{"compound": "AuSnF6", "space_group": "P-1", "method": "r²SCAN+rVV10", "F 2p electron count per atom (filled states)": 5.6, "occupied F 2p band center relative to the valence band maximum [eV]": -3.68}